Computed values

| formula | case | functional | remark | net Ir gain per ALD cycle at a substrate temperature of 100 °C [atoms/nm²] | net Ir gain per ALD cycle at a substrate temperature of 200 °C [atoms/nm²] | net Ir gain per ALD cycle at a substrate temperature of 300 °C [atoms/nm²] | net Ir gain per ALD cycle at a substrate temperature of 400 °C [atoms/nm²] |
|---|---|---|---|---|---|---|---|
| thermal ALD of iridium on Ir(111) from cyclopentadienylbis(ethylene)iridium(I) with consecutive NH3 and H2 pulses | doses: 10 Pa for 2 s then 100 Pa for 10 s then 100 Pa for 10 s, with 5 s purges | a mean-field microkinetic model on RPBE//rev-vdW-DF2 (worse than guessing on published processes) | this model missed its lab check; the model has no sink for the precursor's carbon, so any that stays limits growth; no growth of Ir; that may be false, as this functional puts deposition too far uphill | 0.00 | 0.00 | 0.00 | 0.00 |